Simulation summary

We ran DFT-r2SCAN on Mn3Co4Pb (I4/mmm) and found that its ΔH_f is 0.0 eV per atom.